Calculated properties

Calculations on the reaction O-H* + HfI4 → O-HfI3* + HI at a full inhibitor layer of (dimethylamino)trimethylsilane (bound by SiMe3(NMe2) + H* → SiC3H9* + C2H7N; 2.8 per nm²), less one molecule per cell, on amorphous SiO2 surface with an OH density of 4.1 nm⁻² (1.45 nm² surface unit cell, gas-phase pressure of 10 Pa) with transition-state theory on rev-vdW-DF2//r2SCAN+rVV10 (remark: not checked against measurements; one patch of a glass that a learned potential made; the slab has a lower form; with estimated vibrations) yield an Arrhenius activation energy of the surface reaction starting from the adsorbed state at 250 °C of 0.62 eV, a log10 of the first-order rate constant for reaction of the adsorbed species, in s⁻¹, at 250 °C of 7.2, a log10 of the reverse rate constant in s⁻¹ at 250 °C of 8.8 and a log10 of the probability of reaction per gas-surface collision at 250 °C of -6.0.